Computed values

GGA-PBEsol gives orthorhombic MgZrNi2In (space group Cmmm) an electronic DOS in a window of about ±0.4 eV centered on the Fermi energy of 0.603 states/eV per atom.

TPSS gives Be2YN2Br (space group P-6m2) (remark: doubtful) an electronic DOS in a window of about ±0.4 eV centered on the Fermi energy of 0.240 states/eV per atom.

LDA gives cubic Mo6AlPt (space group Pm-3) an electronic DOS in a window of about ±0.4 eV centered on the Fermi energy of 0.644 states/eV per atom, a Hill-averaged shear modulus GH of 126.9 GPa, a modulus of elasticity (Hill average) of 330.5 GPa, a maximum phonon frequency at Γ (simulation cell) of 336.3 cm^-1, a ν (Hill average) of 0.302 and a longitudinal acoustic velocity (polycrystalline average) of 6.351 km s⁻¹.

GGA-PBEsol predicts that a neutral antimony-site vacancy (VSb) (10-fold site) in rhombohedral Au2InSnSb2 (space group R3m) (supercell of 24 atoms) has an electronic DOS in a window of about ±0.4 eV centered on the Fermi energy of 0.432 states/eV per atom.